Computed values

crystal & space group & case & theory & average DOS within approximately ±0.4 eV of the Fermi level [states/eV per atom] \\
\hline
Sb10Se3 & R-3m & neutral Se vacancy (3-fold site), 52-atom cell & r2SCAN+D3(BJ) & 0.216 \\
gamma''-FeN & - & - & AM05 & 0.716 \\